Calculated properties

free-standing 2H-WSe₂ monolayer with an adsorbed F atom by hybrid DFT (HSE06) (remark: such sites, shapes and spins missed their lab check) => F atom height h relative to the outer atomic plane of the sheet at charge 0 1.77 Å, Bader partial charge on the F atom, cell charge 0 -0.60 e, total magnetic moment (spin only) in charge state -1 0.0 μ_B, shortest F–Se bond length, charge state -1 2.54 Å, F atom height h relative to the outer atomic plane of the sheet at charge -1 1.72 Å, Bader partial charge on the F atom, cell charge -1 -0.80 e